a silicon dangling bond back-bonded to three oxygen atoms near the interface of SiO<sub>2</sub> with Si(110) (4.3 Å into the amorphous SiO2 from interface 2, total charge 0, reaction: Si• + H2 → Si-H + H) was studied in HISS (remark: one path at one site in one model; the reactants have a lower arrangement; the products have a lower arrangement; the same calculation in HSE06 missed its lab check), where its ΔE = E<sub>final</sub> − E<sub>initial</sub> equals 0.09 eV. Within RPBE, normal Si-O bond near the interface of a-SiO<sub>2</sub> on a-InGaZnO<sub>4</sub> (0.1 Å into the amorphous InGaZnO4 from interface 2, total charge 0, reaction: Si-O + H2 → Si-H + H-O) (remark: one path at one site in one model; an end point may not be fully relaxed; the path dips below its start; the path dips below its end; the products have a lower arrangement; not checked against measurements) is found to have a ΔE = E<sub>final</sub> − E<sub>initial</sub> of 1.23 eV. a regular Ga-O bond near the interface of amorphous Al2O3 on amorphous InGaZnO4 (2.3 Å into the amorphous InGaZnO4 from interface 1, total charge 0, reaction: among the atoms of Ga-O + H2, a step that breaks Ga-O, In-O, In-O, In-O, Zn-O, Zn-O, Zn-O, O-Al and H-H and forms In-O, In-O, Zn-O, Zn-H, Zn-O, O-H and O-Al) was studied in HSE06 (remark: one path at one site in one model; may include a change elsewhere in the stack; not checked against measurements), where its ΔE = E<sub>final</sub> − E<sub>initial</sub> equals 0.53 eV. Si<sub>4</sub>O<sub>5</sub>N<sub>2</sub>/Si(001) interface with a nearby oxygen vacancy (0.3 Å into the amorphous Si4O5N2 from interface 1, total charge 0, reaction: Si-Si + NH3 → Si-NH2 + H-Si) was studied in HSE06 (remark: one path at one site in one model; an end point may not be fully relaxed; the path dips below its start; not checked against measurements), where its ΔE = E<sub>final</sub> − E<sub>initial</sub> equals -0.74 eV. near-interfacial V_O in an amorphous HfO<sub>2</sub>/SiO<sub>2</sub> bilayer, both layers amorphous (2.0 Å into the amorphous HfO2 from interface 1, total charge 0, reaction: among the atoms of the O vacancy + H2, a step that breaks Hf-H, Hf-O, Hf-H, Hf-O, Hf-O and Hf-H and forms Hf-O, Hf-H, Hf-O, Hf-O, Hf-O, Hf-O, Hf-H, Hf-H and O-Si) was studied in HSE06 (remark: one path at one site in one model; may include a change elsewhere in the stack; the start differs between HSE06 and r2SCAN; not checked against measurements), where its ΔE = E<sub>final</sub> − E<sub>initial</sub> equals -0.34 eV. Within r2SCAN+rVV10, a dangling bond of Si3≡Si• type near the Si(001)/HfO<sub>2</sub> interface (0.7 Å into the Si from interface 2, the lower (001) face of Si against HfO2, total charge 0, reaction: Si• + H2O → Si-OH + H) (remark: one path at one site in one model; the released atom ends up bonded, not free; an end point may not be fully relaxed; the path dips below its end; not checked against measurements) is found to have a ΔE = E<sub>final</sub> − E<sub>initial</sub> of -0.33 eV. Within r2SCAN+rVV10, an N dangling bond (backed by three Ga) near the interface of Al2O3 on GaN(0001) (1.1 Å into the GaN from interface 2, the N face, (000-1), of GaN against Al2O3, total charge 0, reaction: N• + H2 → N-H + H) (remark: one path at one site in one model; the start was held apart, and is no minimum; the released atom ends up bonded, not free; not checked against measurements) is found to have a ΔE = E<sub>final</sub> − E<sub>initial</sub> of -0.77 eV. Within RPBE, a Si dangling bond (backed by two Si and one O) near the interface of HfO2/SiO2 on Si(001) (0.5 Å into the Si from interface 4, the lower (001) face of Si against SiO2, total charge 0, reaction: Si-H + H2O → Si-OH + H2) (remark: one path at one site in one model; the products have a lower arrangement; not checked against measurements) is found to have a ΔE = E<sub>final</sub> − E<sub>initial</sub> of 0.93 eV.